Calculated properties

Task: estimate the r²SCAN result for magnesium niobium vanadium oxide (Mg$_{32}$Nb$_{15}$VO$_{72}$) in P3.
Answer: formation energy -2.99 eV per atom

Q: What does r2SCAN+rVV10 give for Ni3Te2 in P21/m?
A: The elongation of the equilibrium shape is 1.15, the flatness of the equilibrium shape is 1.524, the share of the equilibrium shape on its main form of face is 44 %, the mean surface energy of the equilibrium shape is 0.68 J/m², the formation energy of a 5 nm particle is -0.055 eV per atom and the sphericity of the equilibrium shape is 0.83.